DFT results

Calculations on the (100) surface of Na3VBr6 [C2] (10.1 Å film) with DFT-HSE06 yield a magnetization M of 0.20 μB per atom.
Calculations on the (110) tetragonal Sc$_2$NiAl surface [P4/mmm] (film 6.8 angstroms in thickness) with DFT-HSE06 yield a DOS near E$_F$ (about ±0.2 eV) of 0.559 states/eV per atom.
Calculations on the (010) orthorhombic Y$_6$RuRh$_5$ surface [Cmmm] (film 7.2 angstroms in thickness) with SOGGA yield a computed band gap E$_g$ of 0.00 eV.
Calculations on monoclinic Cu$_2$Ag$_2$TiTe$_4$ [C2] with revPBE0 yield a lowest photon energy hν with α ≥ 10 μm⁻¹ of 2.724 eV, an optical reflectance for 589 nm light of 29.44 %, a n(589 nm) of 3.373, an imaginary refractive index (589 nm) of 0.000, a n(193 nm) of 2.421 and an imaginary refractive index (193 nm) of 1.614.
With DFT-HSE06, we obtain for rhombohedral Hg$_2$Zn$_3$Se$_4$Te [R3m] a formation enthalpy of -0.57 eV/atom.
With DFT-PBEsol, we obtain for the (110) cubic Cs$_2$MnCl$_6$ surface [Fm$\bar{3}$m] (film 7.2 angstroms in thickness) an EA of 5.11 eV.
Calculations on N-site C (C$_\text{N}$) (next to 2 Ge) in monoclinic Y$_2$ZnGeN$_4$ [Pm] (on 1 of 16 sublattice sites) with DFT-r2SCAN yield a unit-cell parameter a of 5.319 Å, a b lattice parameter of 3.489 Å, a cell parameter along the c axis of 6.827 Å, an average distance from the dopant site to its 2 nearest neighbors of 2.054 Å and a lattice volume change on a per-atom basis of 1.041 %.
As measured, VB2 (P6/mmm) has a work function of 4.03 eV (298 K). With DFT (LDA), we obtain for the (10$\bar{1}$1) AlB2-type VB$_2$ surface (film 3.9 angstroms in thickness) an electron work function of 5.10 eV.
Calculations on rhombohedral CuRhF$_6$ [R$\bar{3}$] with M06-SX yield a computed max. energy gap near E$_F$ of 3.314 eV, a computed highest occupied to lowest unoccupied eigenvalue gap of 1.486 eV and a maximum spin magnetic moment on a single atom of 1.188 Bohr magnetons.
With DFT-PBEsol, we obtain for a neutral native Sr interstitial (Sr$_\text{i}$) in tetragonal Sr$_2$MgAu$_3$Al$_4$ [P$\bar{4}$m2] (vs. pure elements, 30 atoms/cell) a defect formation energy of 2.72 eV.
With r²SCAN+SOC, we obtain for the (101) tetragonal Ti$_4$TaAl$_5$ surface [P4/mmm] (film 8.3 angstroms in thickness) a DOS near E$_F$ (about ±0.2 eV) of 0.929 states/eV per atom.
Calculations on a neutral Mn interstitial in CaMnOS [Cmc21] (32-atom cell) with DFT-PBEsol (remark: not the ground state) yield a total spin moment m$_s$ of the cell of 41 Bohr magnetons and a maximum spin magnetic moment on a single atom of 3.858 Bohr magnetons.